## GaCu3CdMg [P63mc]
r2SCAN+D4 results
remark: doubtful: it includes the strain energy of another functional's geometry
energy of mixing ΔE_mix (reference states: Mg2Cu3Ga and Cd2Cu3Ga, both in space group P63/mmc): -17.14 meV per atom